Calculated properties

GeScSbSe4 (space group I-4m2) was studied in PBEsol, where its density equals 5.433 g/cm³, its mean distance to the nearest neighbour equals 2.710 Å, its lattice constant a equals 5.551 Å, its lattice constant c equals 11.02 Å and its mean distance from the Sc site to its 6 nearest neighbours equals 2.748 Å.

Within PBE, A15 Nb3Pb (space group Pm-3n) is found to have a density of 10.43 g/cm³, a mean distance to the nearest neighbour of 2.764 Å, a lattice constant a of 5.369 Å and a mean distance from the Pb site to its 12 nearest neighbours of 3.001 Å. Experiment gives Nb3Pb (Pm-3n) a = 5.27 Å (Cr3Si type).

CdTm (space group Pm-3m) was studied in PBE, where its density equals 8.633 g/cm³, its mean distance to the nearest neighbour equals 3.276 Å, its lattice constant a equals 3.782 Å and its mean distance from the Cd site to its 8 nearest neighbours equals 3.276 Å. In the lab, it shows a = 3.66 Å.

Within r2SCAN, Hf4Ni7Ge6 (space group Im-3m) (-0.8% uniaxial strain along [001]) is found to have a density of 10.79 g/cm³, a mean distance to the nearest neighbour of 2.511 Å, a shortest distance from Ge to its first shell of neighbours of 2.425 Å, a longest distance from Ge to its first shell of neighbours of 2.480 Å and a mean transverse strain of 0.282 %.

Within PBEsol, SnNi2Co2Ge (space group P3m1) is found to have a density of 9.621 g/cm³, a mean distance to the nearest neighbour of 2.409 Å, a lattice constant a of 4.062 Å, a lattice constant c of 5.153 Å and a mean distance from the Sn site to its 11 nearest neighbours of 2.601 Å.

NbNaOH3 (space group P-1) (at a pressure of 9 GPa) was studied in PBE, where its density equals 3.929 g/cm³, its mean distance to the nearest neighbour equals 1.917 Å, its shortest distance from Na to its first shell of neighbours equals 2.043 Å, its longest distance from Na to its first shell of neighbours equals 2.339 Å and its change in volume equals -20.36 %.

CaF2-type nickel disilicide ((001) biaxial strain, ε = +1.5%) was studied in PBE, where its density equals 4.689 g/cm³, its mean distance to the nearest neighbour equals 2.365 Å, its shortest distance from Si to its first shell of neighbours equals 2.365 Å, its longest distance from Si to its first shell of neighbours equals 2.365 Å and its strain normal to the (001) plane equals -2.083 %. Experimentally, unstrained NiSi2 (Fm-3m) has a density of 4.83 g/cm³.

Within PBE+D3(BJ), PbSiS4 (space group P-4m2) is found to have a density of 4.301 g/cm³, a mean distance to the nearest neighbour of 2.344 Å, a lattice constant a of 3.587 Å, a lattice constant c of 10.91 Å and a mean distance from the Pb site to its 4 nearest neighbours of 2.479 Å.